First-principles data

formula	system	theory	remark	Cl 2p3/2 core-electron binding-energy shift relative to molecular TaCl5 in the gas phase, Cl bound to Ta, mean over 5 atoms [eV]
pristine monoclinic HfO2(-111)	Cl atom (bonded to Ta, and to Hf of the surface; one of 2 alike) of intact adsorbed TaCl5, areal coverage of 0.76 per square nanometer	PBEsol ΔSCF on r²SCAN+rVV10 geometries	not checked against measurements	-1.98